DFT results

Formula & Symmetry & Functional & Remark & ΔH$_{f}$ [eV/atom] \\
\hline
ordered Cd$_{0.5}$Hg$_{0.5}$Se$_{0.5}$Te$_{0.5}$ & No. 6 & BEEF-vdW & - & -0.28 \\
Co$_{2}$Ni$_{2}$GeTi & No. 99 & DFT (PBEsol) & - & -0.15 \\
Hf$_{2}$AuAg$_{3}$ & No. 99 & DFT (r2SCAN) & - & -0.15 \\
Sc2Al3N5 & Imm2 & DFT (r2SCAN) & - & -1.63 \\
WOI$_{4}$ & No. 87 & r2SCAN+rVV10 & - & -0.92 \\
VMoNi$_{10}$ & No. 2 & MS1 & doubtful: it includes the strain energy of another functional's geometry & -0.06 \\
ZrIrGe & No. 189 & DFT (r2SCAN) & - & -0.96 \\
ZrSnTe$_{4}$ & No. 156 & r2SCAN+rVV10 & doubtful: it includes the strain energy of another functional's geometry & -0.59 \\
NbRh2Cu & Fm-3m & DFT (PBEsol) & - & -0.36 \\
Au$_{2}$Sb & No. 225 & LAK & - & 0.08 \\
Li$_{4}$AgAu$_{3}$S$_{4}$ & No. 12 & DFT (r2SCAN) & - & -0.83 \\
ordered ScHf$_{0.5}$Zr$_{0.5}$NO$_{2}$ & No. 5 & MACE-MPA-0+D3(BJ) (machine-learned potential) & - & -2.87 \\
CsNbI$_{6}$ & No. 166 & PET-MAD-S 1.6 (machine-learned potential) & - & -0.99 \\
TaAgNi$_{2}$ & No. 139 & hybrid DFT (HSE06) & - & 0.08 \\
CaPd2 & Imma & DFT (LDA) & doubtful: it includes the strain energy of another functional's geometry & -0.49 \\
PbHgSeTe & P3m1 & r2SCAN+rVV10 & doubtful: it includes the strain energy of another functional's geometry & -0.21 \\
PdPt$_{2}$Sb$_{2}$ & No. 166 & TPSS & doubtful: it includes the strain energy of another functional's geometry & -0.35 \\
ordered AgGaS$_{1.5}$Se$_{0.5}$ & No. 160 & r2SCAN+D3(BJ) & - & -0.19 \\
ScCuMnGe2 & I-4m2 & PET-OMat-S (machine-learned potential) & - & -0.36 \\
BeTe & F-43m & r2SCAN+D3(BJ) & - & -0.45 \\
Zn$_{3}$InAl & No. 186 & PET-OMat-S (machine-learned potential) & - & 0.08 \\
CaMo$_{2}$O$_{4}$ & No. 141 & DFT (r2SCAN) & - & -2.20 \\
Au$_{2}$Ge$_{2}$BiSb & No. 6 & hybrid DFT (HSE06) & doubtful: it relaxed to a cell whose proportions differ from the given one's by over 8% & 0.14 \\
Sc$_{2}$AlN$_{3}$ & No. 59 & DFT (PBEsol) & - & -1.79 \\
Ta$_{2}$NbTi$_{3}$C$_{3}$ & No. 156 & PET-OMat-S (machine-learned potential) & - & -0.61 \\
ordered EuCuSi$_{0.5}$Ge$_{0.5}$ & No. 187 & mBEEF & - & -0.46 \\
ordered In$_{0.4}$Sc$_{0.6}$N & No. 12 & hybrid DFT (HSE06) & doubtful: it includes the strain energy of another functional's geometry & -1.12 \\
Na4OI2 & I4/mmm & DFT (PBEsol) & - & -1.37 \\
LiLu$_{2}$AuO$_{2}$Te$_{2}$ & No. 115 & DFT (LDA) & - & -2.10 \\
W$_{3}$Te & No. 223 & r2SCAN+SOC & - & 0.91 \\
Hf$_{2}$AlC & No. 166 & PET-OMat-S (machine-learned potential) & - & -0.71 \\
Sr2FeAuP2 & P-6m2 & PET-OMat-S (machine-learned potential) & not the ground state & -0.67 \\